Computed values

Compound & Space group & Case & Theory & Remark & M_tot per cell [Bohr magnetons] & Largest atomic spin magnetic moment [Bohr magnetons] \\
\hline
chalcopyrite CuAlS2 & - & gold replacing aluminum (AuAl), sublattice concentration 1/8 & HSE06 & doubtful: a missing or small moment may come from starting with too little spin, or none & 0.000 & 0.000 \\
cuprite Cu2O & - & chromium replacing copper (CrCu), sublattice concentration 1/16 & PBEsol & - & 4.97 & 2.924 \\
B1 BaO & - & zirconium replacing barium (ZrBa), sublattice concentration 1/16 & mBJ & doubtful: the moment doesn't fit the electron count, so bands are partly filled on this k-mesh & 1.333 & 0.029 \\
ordered In0.75Ga0.25N & P-4m2 & neutral missing indium atom (VIn) (site 1 of 2), simulation box of 32 atoms & r2SCAN & - & 3 & 0.723 \\